Calculated properties

Q: What does RPBE at r2SCAN's lattice give for N on O's site in θ-Al2O3 in C2/m (charge +2, at a 3-fold site of O, C1 symmetry)?
A: The nitrogen–oxygen bond distance in the defect center is 1.404 Å.